Calculated properties

Q: What does r²SCAN give for hexagonal Ca3FeN3 (space group P63/m, hexagonal)?
A: The V/N is 15.8 Å³ per atom.

Task: estimate the r2SCAN+U result for orthorhombic MnGeF4 (space group Pmn21, orthorhombic).
Answer: V/N 14.8 Å³ per atom

Task: estimate the r²SCAN result for CuGe2P3 (space group Imm2).
Answer: V/N 19.1 Å³ per atom

Task: estimate the r²SCAN result for tetragonal BaCu2As2 (space group I4/mmm, tetragonal).
Answer: V/N 20.8 Å³ per atom